Computed values

Calculations on KNbO3 (Pm-3m) (+1.5% biaxial strain in the (001) plane) with GW (G0W0@PBEsol) yield a calculated smallest direct gap of 3.191 eV.